At the r2SCAN+rVV10 level, Mo0.75W0.25Te2 on PbI2 shows an interlayer binding energy per unit area of 11.6 meV/Å^2, an interlayer separation of 3.87 angstrom and an interface dipole (ID) of 0.0293 eV.
According to r2SCAN+rVV10 with HSE06 band edges, Fm-3m Cu(100) on Fm-3m CaTe(100) (remark: this method failed a lab check: a barrier's change between two metals on one substrate) has an n-type barrier height of 0.590 eV and a p-type barrier height of 1.43 eV.
According to r2SCAN+rVV10, Co2FeGa (111) grown on WC (10-10), fit 2 has an ideal work of separation (W_sep) of 4.73 J/m2, a d_min (film–substrate) of 1.87 angstrom and a V_CPD of -1.12 eV.
At the r2SCAN+rVV10 with HSE06 band edges level, the SiO2 (101) [P43212]/CaH2 (011) interface shows a valence band step from CaH2 to SiO2 of -2.80 eV and a conduction band step from CaH2 to SiO2 of 0.659 eV.
According to r2SCAN+rVV10, Na6ZnBr8 (space group Fm-3m) has a B0 of 22 GPa.
At the DFT-r2SCAN level, a (110) slab of cubic perovskite BaMoO3 (space group Pm-3m) shows an E_surf of 1.40 J/m2.
According to r2SCAN+rVV10, Pnnm PtO2(100) on Pnma YCrO3(001), fit 2 has an ideal work of separation (W_sep) of 3.47 J/m2, a d_min (film–substrate) of 1.99 angstrom and a dipole-induced potential shift at the interface of 2.64 eV.
According to r2SCAN+rVV10, R-3m Bi4Se3(0001) on Pm-3m LaAlO3(110) (remark: this method failed a lab check: work of separation) has an ideal work of separation (W_sep) of 0.401 J/m2.
At the r2SCAN+rVV10 with HSE06 band edges level, Ag2ZnSiS4 (010) contacted by Al (110) (remark: this method failed a lab check: a barrier's change between two metals on one substrate) shows an n-type barrier height of 1.09 eV and a p-type barrier height of 1.89 eV.
At the HSE06 + SOC level, a Zn0.125Cd0.75Mg0.125Se/Zn0.3125Cd0.6875Se0.6875Te0.3125 heterostructure on a (001) GaSb substrate shows a conduction band step from Zn0.125Cd0.75Mg0.125Se to Zn0.3125Cd0.6875Se0.6875Te0.3125 of 0.109 eV, a valence band step from Zn0.3125Cd0.6875Se0.6875Te0.3125 to Zn0.125Cd0.75Mg0.125Se of -0.453 eV, a calculated bandgap of Zn0.125Cd0.75Mg0.125Se of 1.63 eV and a calculated bandgap of Zn0.3125Cd0.6875Se0.6875Te0.3125 of 1.28 eV.
According to r2SCAN+rVV10 with HSE06 band edges, DyCl3 (001) contacted by Fe3Al2Si4 (001) (remark: this method failed a lab check: a barrier's change between two metals on one substrate; 4f levels left out) has an n-type barrier height of 0.346 eV and a p-type barrier height of 4.44 eV.
According to r2SCAN+rVV10 with HSE06 band edges, the ZnSiN2 (010)/Cr2O3 (01-12) interface has a valence band step from Cr2O3 to ZnSiN2 of 0.203 eV and a conduction band step from Cr2O3 to ZnSiN2 of 0.537 eV.
According to r2SCAN+rVV10 with HSE06 band edges, P-4m2 InGaSb2(001) [zincblende (100)] on I4/mmm Ca4As2O(001) has a valence band step from Ca4As2O to InGaSb2 of 1.05 eV and a conduction band step from Ca4As2O to InGaSb2 of -0.701 eV.
According to DFT-HSE06, orthorhombic MgCrO4 (space group Cmcm) has a calculated band gap of 3.79 eV.
According to r2SCAN+rVV10 with HSE06 band edges, the P (010)/Bi2SiO5 (110) interface has a valence band step from Bi2SiO5 to P of 1.85 eV and a conduction band step from Bi2SiO5 to P of -1.49 eV.
According to r2SCAN+rVV10 with HSE06 band edges, the tetragonal ZrO2 (100)/cubic ZnS (100) interface has a valence band step from ZnS to ZrO2 of -2.24 eV and a conduction band step from ZnS to ZrO2 of 0.0468 eV.
According to r2SCAN+rVV10, monolayer GeS on RuO2(110) (remark: the sheet didn't stay whole) has a rigid work of separation of 1.83 J/m2, an interface distance d of 1.61 angstrom, a contact work function of 5.48 eV and a vacuum-level shift ΔE_vac upon sheet adsorption of -0.766 eV.
According to HSE06 + SOC, an In0.125Ga0.875As0.3125Sb0.6875/Al0.75Ga0.25As0.25Sb0.75 heterostructure on a (001) GaSb substrate has a conduction band step from In0.125Ga0.875As0.3125Sb0.6875 to Al0.75Ga0.25As0.25Sb0.75 of 0.677 eV, a valence band step from Al0.75Ga0.25As0.25Sb0.75 to In0.125Ga0.875As0.3125Sb0.6875 of 0.335 eV, a calculated bandgap of In0.125Ga0.875As0.3125Sb0.6875 of 0.302 eV and a calculated bandgap of Al0.75Ga0.25As0.25Sb0.75 of 1.31 eV.
According to r2SCAN+rVV10, orthorhombic perovskite-structured LaScO3 (001) with an Au (111) overlayer has an interface spacing of 2.32 angstrom.
At the r2SCAN+rVV10 level, CuAlSe2 (110) grown on SrN2O6 (110) shows an ideal work of separation (W_sep) of 0.427 J/m2, a d_min (film–substrate) of 1.88 angstrom and a dipole-induced potential shift at the interface of 1.25 eV.
According to r2SCAN+rVV10, Sb2Se3 (100) grown on ZnSe (110) has an ideal work of separation (W_sep) of 0.291 J/m2, a d_min (film–substrate) of 2.65 angstrom and a dipole-induced potential shift at the interface of -0.825 eV.
According to DFT-HSE06, CdBeS2 (space group I-42d) has a calculated band gap of 3.52 eV.
At the r2SCAN+rVV10 with HSE06 band edges level, the InP (110)/Ba2MgWO6 (100) interface, fit 3 shows a valence band step from Ba2MgWO6 to InP of 2.11 eV and a conduction band step from Ba2MgWO6 to InP of -0.800 eV.
According to r2SCAN+rVV10, Pbam Bi2Al4O9(010) on Pnnm OsSb2(010), fit 3 has an ideal work of separation (W_sep) of 0.419 J/m2, a d_min (film–substrate) of 2.05 angstrom and a dipole-induced potential shift at the interface of -1.19 eV.
At the r2SCAN+rVV10 with HSE06 band edges level, R-3m Bi2GeTe4(0001) on P42/n Ag4SiO4(101) shows a valence band step from Ag4SiO4 to Bi2GeTe4 of 0.361 eV and a conduction band step from Ag4SiO4 to Bi2GeTe4 of -1.09 eV.
At the HSE06 + SOC level, ZnO/Mg0.125Cd0.125Zn0.75O on In0.125Ga0.875N(0001) (remark: this method failed a lab check: barrier for holes) shows a valence band step from Mg0.125Cd0.125Zn0.75O to ZnO of 0.0839 eV.
According to r2SCAN+rVV10, SrSb2O6 (10-11) grown on rhombohedral Al2O3 (01-12) has an ideal work of separation (W_sep) of 1.69 J/m2, a d_min (film–substrate) of 1.80 angstrom and a dipole-induced potential shift at the interface of 0.233 eV.
According to r2SCAN+rVV10, Pnma TiSi(210) on Pmc21 ScAlN2(010) [wurtzite (10-10)] has a d_min (film–substrate) of 1.84 angstrom and a dipole-induced potential shift at the interface of 2.23 eV.
According to r2SCAN+rVV10, CaCN2 (01-12) grown on Cu2SnS3 (010) has an ideal work of separation (W_sep) of 0.887 J/m2, a d_min (film–substrate) of 2.28 angstrom and a dipole-induced potential shift at the interface of -2.32 eV.
At the r2SCAN+rVV10 level, hexagonal Si3N4 (10-10) grown on YCrO3 (001) shows an ideal work of separation (W_sep) of 2.33 J/m2 and a d_min (film–substrate) of 1.65 angstrom.
According to r2SCAN+rVV10, tetragonal ordered Ta0.75Nb0.25 (space group P4/mmm) has an atomic volume of 17.9 Å³/atom.
According to r2SCAN+rVV10 with HSE06 band edges, P4/nmm LiOH(001) on Pnma SrCO3(101) has a valence band step from SrCO3 to LiOH of -0.0555 eV and a conduction band step from SrCO3 to LiOH of -0.271 eV.